DFT results

According to DFT (PBEsol), rhombohedral NaBiTiSnO6 [R3, #146] (-3% axial strain in the [11-20] direction) has a hole mass (harmonic mean over directions) of 1.627 m_e, an energy relative to the unstrained cell of 6.275 meV/atom and a uniaxial stress, positive in tension of -5.173 GPa.